Computed values

[r2SCAN0] ZnO [P63mc, #186], ε_biax = +0.5% in the (11-20) plane: computed band gap E_g = 3.4 eV; vs experiment: unstrained ZnO (phase not stated): band gap 3.37 eV (intrinsic ZnO)
[PBEsol] Sc3Ru2Si [P4/mmm], on the lattice of Sc3Ru2Ga: N(E) within ~0.2 eV of E_F = 0.409 states/eV per atom, directionally averaged bare plasma frequency = 4.827 eV, ab-plane unscreened plasma frequency = 5.360 eV, c-axis unscreened plasma energy = 3.526 eV, direction-averaged resistivity scaling figure of merit (ρ_0λ) = 13.63 10⁻¹⁶ Ω m², basal-plane resistivity scaling figure of merit (ρ_0λ) = 10.90 10⁻¹⁶ Ω m²
[PBEsol] Nb6Ga2C [P4/mmm, #123]: V/N = 16 Å^3/atom
[PBEsol] CaZn3Te4 [P-4m2, #115]: average electron effective mass = 0.12 m_e
[AM05] Ga3Al2P4As [R3m] (remark: doubtful: it includes the strain energy of another functional's geometry): formation enthalpy = -0.4 eV atom⁻¹
[LDA] I2Br [C2, #5]: V/N = 36 Å^3/atom
[HSE06+D3(BJ)] BrF5 [Cmc21, #36]: lowest ω_opt(Γ) (< 0 if imaginary) = -26.20 cm^-1
[AM05] NaZnBN2 [I-4m2, #119]: computed band gap E_g = 1.5 eV
[LDA] ZrNbAlC [P-3m1, #164]: V/N = 15 Å^3/atom
[WC] Ta3W4Ti [Pmm2, #25] (remark: doubtful: it includes the strain energy of another functional's geometry): formation enthalpy = 0.1 eV atom⁻¹
[PBEsol] Cs2Ag2SiC3 [Pmm2, #25]: computed band gap E_g = 1.4 eV
[MACE-MPA-0 (machine-learned potential)] In2BNP2 [Cm]: formation enthalpy = -0.1 eV atom⁻¹